First-principles data

Task: estimate the r2SCAN+rVV10 result for Mg4MnTe5 (space group I-4).
Answer: c_V(298 K) 0.298 kJ/(kg K)

Task: estimate the r2SCAN+rVV10 result for AgNb2F12 (space group P-1).
Answer: c_V(298 K) 0.589 kJ/(kg K)

Task: estimate the DFT-r2SCAN result for CaNbF₆ (space group P1̄).
Answer: c_V(298 K) 0.701 kJ/(kg K)

Q: What does DFT-r2SCAN give for YCuSe₂ (space group P3m1)?
A: The c_V(298 K) is 0.309 kJ/(kg K).